DFT results

Q: What does r2SCAN+U give for Cu2PbGe2O7 in No. 63?
A: The maximum on-site magnetic moment is 0.68 μB, the volume magnetization μ_0M is 0.00 T and the energy of the lowest non-ferromagnetic order relative to the ferromagnetic state is -22 meV per magnetic atom.

Task: estimate the r2SCAN result for Pt3NiH2 in No. 166 (remark: the magnetic order is undecided).
Answer: maximum on-site magnetic moment 0.17 μB, volume magnetization μ_0M 0.07 T, absolute spin polarisation at the Fermi level 8 % and energy of the lowest non-ferromagnetic order relative to the ferromagnetic state 1 meV per magnetic atom

Q: What does r2SCAN+U give for Ta2ZnCuO7 in No. 29?
A: The maximum on-site magnetic moment is 0.68 μB, the volume magnetization μ_0M is 0.00 T and the energy of the lowest non-ferromagnetic order relative to the ferromagnetic state is -1 meV per magnetic atom.

Q: What does r2SCAN give for Mn9Sc2Ho in No. 166 (remark: 4f moments left out)?
A: The maximum on-site magnetic moment is 3.61 μB, the volume magnetization μ_0M is 0.00 T and the absolute spin polarisation at the Fermi level is 0.00 %.